Calculated properties

cubic Ta in Im-3m, #229, vacancy-assisted cobalt migration, substitutional on the Ta site, paired with V_Ta by optB86b-vdW on r²SCAN geometries → Co magnetic moment in the lowest-energy configuration 0.0 μB
cubic NbC in Fm-3m, #225, vacancy-assisted cobalt migration, substitutional on the Nb site, paired with V_Nb by PBEsol on r²SCAN geometries → magnetic moment of Co at the transition state 0.0 μB
hexagonal Ta2AlC in P63/mmc, #194, diffusion of interstitial cobalt by r2SCAN meta-GGA → Co magnetic moment in the lowest-energy configuration 0.0 μB, defect relaxation volume in the ground state 7.0 Å³, nearest cobalt-aluminum separation in the lowest-energy state 2.17 angstrom, nearest cobalt-tantalum separation in the lowest-energy state 2.80 angstrom
Ru in P63/mmc, Co migration by the vacancy mechanism, on Ru's site, paired with a vacancy of Ru by optB86b-vdW on r²SCAN geometries → magnetic moment of Co at the transition state 0.0 μB
trigonal W2C in P-31m, #162, cobalt-for-tungsten substitution (CoW) by PBEsol on r²SCAN geometries → Co magnetic moment 0.0 μB
hexagonal Ti in P63/mmc, #194, vacancy-assisted cobalt migration, substitutional on the Ti site, paired with V_Ti by optB86b-vdW on r²SCAN geometries → Co magnetic moment in the lowest-energy configuration 0.15 μB
cubic W in Pm-3n, #223, vacancy-assisted cobalt migration, substitutional on the W site, paired with V_W by optB86b-vdW on r²SCAN geometries → Co magnetic moment in the lowest-energy configuration 0.0 μB
Os in P63/mmc, Co migration by the vacancy mechanism, on Os's site, paired with a vacancy of Os by RPBE on r²SCAN geometries → magnetic moment of Co at the transition state 0.0 μB